Calculated properties

compound & symmetry & theory & result \\
\hline
zinc-blende GaBi & - & r2SCAN+rVV10 & ω$_{p}$ 1.05 eV; Fermi velocity v$_{F}$ (rms) 4.83 ×10⁵ m/s; ρλ 239 ×10⁻¹⁶ Ω m² \\
Mo2FeNi3 & P63/mmc & r2SCAN & ω$_{p}$ 3.25 eV; Fermi velocity v$_{F}$ (rms) 2.90 ×10⁵ m/s; ρλ 14.6 ×10⁻¹⁶ Ω m²; ħω_p,min 2.53 eV; maximum plasma frequency 3.56 eV; ρ$_{0λ}$ along the best axis 12.4 ×10⁻¹⁶ Ω m² \\
tetragonal HfH$_{2}$ & - & r2SCAN & ω$_{p}$ 4.10 eV; Fermi velocity v$_{F}$ (rms) 6.01 ×10⁵ m/s; ρλ 18.5 ×10⁻¹⁶ Ω m²; ħω_p,min 4.10 eV; maximum plasma frequency 4.11 eV; ρ$_{0λ}$ along the best axis 18.0 ×10⁻¹⁶ Ω m² \\
Mg2CuZn & Cmcm & r2SCAN & ω$_{p}$ 5.87 eV; Fermi velocity v$_{F}$ (rms) 9.73 ×10⁵ m/s; ρλ 15.1 ×10⁻¹⁶ Ω m²; ħω_p,min 4.31 eV; maximum plasma frequency 7.16 eV; ρ$_{0λ}$ along the best axis 10.9 ×10⁻¹⁶ Ω m² \\
BaCaAuSi$_{3}$ & Fmmm, orthorhombic & r2SCAN & ω$_{p}$ 1.73 eV; Fermi velocity v$_{F}$ (rms) 4.48 ×10⁵ m/s; ρλ 76.1 ×10⁻¹⁶ Ω m²; ħω_p,min 1.38 eV; maximum plasma frequency 1.88 eV; ρ$_{0λ}$ along the best axis 61.6 ×10⁻¹⁶ Ω m² \\
LiPrGe$_{2}$ & Pnma, orthorhombic & r2SCAN & ω$_{p}$ 2.46 eV; Fermi velocity v$_{F}$ (rms) 4.29 ×10⁵ m/s; ρλ 36.9 ×10⁻¹⁶ Ω m²; ħω_p,min 1.84 eV; maximum plasma frequency 3.24 eV; ρ$_{0λ}$ along the best axis 23.8 ×10⁻¹⁶ Ω m² \\
Mn$_{5}$As & C2/m, monoclinic & r2SCAN & ω$_{p}$ 2.17 eV; Fermi velocity v$_{F}$ (rms) 2.12 ×10⁵ m/s; ρλ 24.3 ×10⁻¹⁶ Ω m²; ħω_p,min 1.79 eV; maximum plasma frequency 2.61 eV; ρ$_{0λ}$ along the best axis 17.9 ×10⁻¹⁶ Ω m² \\
YNiZnSi$_{2}$ & I$\bar{4}$m2, tetragonal & r2SCAN & ω$_{p}$ 4.26 eV; Fermi velocity v$_{F}$ (rms) 7.08 ×10⁵ m/s; ρλ 19.6 ×10⁻¹⁶ Ω m²; ħω_p,min 3.79 eV; maximum plasma frequency 4.47 eV; ρ$_{0λ}$ along the best axis 18.8 ×10⁻¹⁶ Ω m² \\
Mn$_{2}$TaAl & P4/mmm, tetragonal & r2SCAN & ω$_{p}$ 4.06 eV; Fermi velocity v$_{F}$ (rms) 4.57 ×10⁵ m/s; ρλ 14.4 ×10⁻¹⁶ Ω m²; ħω_p,min 3.70 eV; maximum plasma frequency 4.70 eV; ρ$_{0λ}$ along the best axis 11.1 ×10⁻¹⁶ Ω m² \\
Sr$_{2}$Zn$_{4}$InAl$_{3}$ & P$\bar{4}$m2, tetragonal & r2SCAN & ω$_{p}$ 5.78 eV; Fermi velocity v$_{F}$ (rms) 8.80 ×10⁵ m/s; ρλ 13.4 ×10⁻¹⁶ Ω m²; ħω_p,min 5.50 eV; maximum plasma frequency 5.91 eV; ρ$_{0λ}$ along the best axis 12.7 ×10⁻¹⁶ Ω m² \\
Y$_{6}$SbAs$_{2}$S$_{3}$ & C2/m, monoclinic & r2SCAN & ω$_{p}$ 3.95 eV; Fermi velocity v$_{F}$ (rms) 6.63 ×10⁵ m/s; ρλ 22.0 ×10⁻¹⁶ Ω m²; ħω_p,min 3.52 eV; maximum plasma frequency 4.49 eV; ρ$_{0λ}$ along the best axis 18.2 ×10⁻¹⁶ Ω m² \\
Rb2PtI5 & Cmmm & r2SCAN+rVV10 & ω$_{p}$ 2.25 eV; Fermi velocity v$_{F}$ (rms) 10.4 ×10⁵ m/s; ρλ 110 ×10⁻¹⁶ Ω m²; ħω_p,min 0.31 eV; maximum plasma frequency 3.87 eV; ρ$_{0λ}$ along the best axis 38.3 ×10⁻¹⁶ Ω m² \\